DFT results

According to r2SCAN+rVV10, the etch step H2O2(g) → H2O (near the surface, with no covalent bond to it) + O (on the site's own Si and its neighbour Si), with the surface's Si-Si parted (the first reaction of H2O2 near the Si-H end group's bond of (*Si)2(*SiH)SiH) on Si(100) 2×1 with both atoms of every dimer bearing one H (1.18 nm² cell) (remark: this method missed its lab check on barriers; another bond may react more easily) has an activation barrier (from the adsorbed state) of 0.83 eV, a transition-state energy (relative to the separated reactants) of 0.53 eV, a reverse barrier of 5.93 eV and an overall barrier (largest rise from any state to a later one) of 0.83 eV. At the rev-vdW-DF2//r2SCAN+rVV10 level, the reaction O-Hf(NEtMe)3* + AcOH → O-Hf(NEtMe)2(OAc)* + HNEtMe (co-reactant's ligand exchange; following O-H* + Hf(NEtMe)4 → O-Hf(NEtMe)3* + HNEtMe; the grafted Hf is bonded to one O and one OH of the surface) on alpha-cristobalite SiO₂ (101) surface, single silanol coverage 4.9 /nm² (1.63 nm² cell) (remark: r2SCAN+rVV10 missed its lab check on barriers; a higher saddle may lie on the way; the saddle may be that of another motion) shows an activation barrier (from the adsorbed state) of 0.63 eV and a transition-state energy (relative to the separated reactants) of -0.16 eV. According to r2SCAN+rVV10, the reaction PH3(g) + H* → PH2* + H2(g) (exchange with a surface group; the two bonds swap partners) at a surface Ge atom next to Si on Si(001)-(2×1):H (2.36 nm² cell) (remark: not checked against measurements) has an activation barrier (from the adsorbed state) of 2.13 eV, a transition-state energy (relative to the separated reactants) of 1.93 eV, a reverse barrier (from the adsorbed products) of 2.26 eV and an overall barrier (largest rise from any state to a later one, desorption included) of 2.13 eV. At the r2SCAN+rVV10 level, the reaction BuSH → SBu* + H* (by S-H scission, opening one of the surface's Si-N bonds; BuSH = butanethiol) on β-Si₃N₄(0001) functionalized with Si-H (6.0 nm⁻²) and NH (6.0 nm⁻²) (1.50 nm² cell) (remark: this method missed its lab check on barriers; a lower path may exist) shows an activation barrier (from the adsorbed state) of 1.91 eV and a transition-state energy (relative to the separated reactants) of 1.35 eV.